Computed values

1. La2PbSe (I4_1/amd, tetragonal): r2SCAN+rVV10 formation energy -1.55 eV atom⁻¹
2. Sr2MgAg4In3 (P-4m2, tetragonal): r2SCAN meta-GGA formation energy -0.31 eV atom⁻¹
3. YScHf2As4 (P2/m): r2SCAN meta-GGA formation energy -1.41 eV atom⁻¹
4. La2ZrN2S2 (I4/mmm, tetragonal): r2SCAN meta-GGA formation energy -2.14 eV atom⁻¹
5. Y4Pd5Pt (C2/m, monoclinic): r2SCAN meta-GGA formation energy -0.96 eV atom⁻¹
6. Sc3RhGaAl2Ge2 (Amm2): r2SCAN meta-GGA formation energy -0.91 eV atom⁻¹
7. Fe2SnP (Pmmn, orthorhombic): r2SCAN meta-GGA formation energy -0.17 eV atom⁻¹
8. C4H12F10N2Th2 (P2_1/c, monoclinic): r2SCAN+rVV10 formation energy -1.86 eV atom⁻¹
9. Mg2Bi (P4/nmm, tetragonal): r2SCAN+rVV10 formation energy -0.17 eV atom⁻¹
10. Lu(OH)2Cl (Pnma, orthorhombic): r2SCAN+rVV10 formation energy -2.32 eV atom⁻¹
11. Y3RhIr2In2Ge (Amm2, orthorhombic): r2SCAN meta-GGA formation energy -0.86 eV atom⁻¹
12. Ca2MgAu3Ge4 (P-4m2): r2SCAN meta-GGA formation energy -0.50 eV atom⁻¹
13. CaAg6F8 (R-3, rhombohedral): r2SCAN meta-GGA formation energy -1.71 eV atom⁻¹
14. SrTa4S8 (P-1, triclinic): r2SCAN+rVV10 formation energy -1.45 eV atom⁻¹
15. C28H20Cl6N4 (P-1, triclinic): r2SCAN+rVV10 formation energy -0.02 eV atom⁻¹
16. Nb12VAl3 (Pmmm, orthorhombic): r2SCAN meta-GGA formation energy -0.18 eV atom⁻¹
17. thallous triiodide (TlI3) (R-3m, rhombohedral): r2SCAN+rVV10 formation energy -0.27 eV atom⁻¹
18. TaNbRh2Sn2 (Pm, monoclinic): r2SCAN meta-GGA formation energy -0.55 eV atom⁻¹
19. Cs3La2PuS6 (C2/m, monoclinic): r2SCAN+rVV10 formation energy -2.11 eV atom⁻¹
20. Fe3Cu (Cmmm, orthorhombic): r2SCAN meta-GGA formation energy 0.05 eV atom⁻¹
21. La3Ga4Al2 (C2/m, monoclinic): r2SCAN meta-GGA formation energy -0.73 eV atom⁻¹
22. LaYNi2Ge2 (P-3m1, trigonal): r2SCAN meta-GGA formation energy -0.77 eV atom⁻¹
23. MnRuIr6 (P-6m2): r2SCAN meta-GGA formation energy -0.13 eV atom⁻¹
24. Sc3Au4In (P4/mmm): r2SCAN meta-GGA formation energy -0.77 eV atom⁻¹